Calculated properties

| crystal | space group | case | theory | result |
|---|---|---|---|---|
| Pt0.85Mo0.15Se2 | P-3m1 | random alloy | r²SCAN+rVV10 | mixing energy 30.5 meV/atom; symmetric Margules parameter W 0.717 eV per shared site; total spin moment per atom 0.00 μB/atom; mass density 8.65 g cm⁻³; excess volume relative to Vegard's law 2.1 % |
| MgTe1−xSex (x = 0.111) | F-43m | randomly mixed alloy | r²SCAN+rVV10 | mixing energy 5.7 meV/atom; symmetric Margules parameter W 0.114 eV per shared site; mass density 3.75 g cm⁻³; excess volume relative to Vegard's law -0.2 % |